Computed values

Ru2LaSi2 (I4/mmm, no. 139) by DFT-r2SCAN → lowest plasmon 15.28 eV, width of hyperbolic range 0.00 eV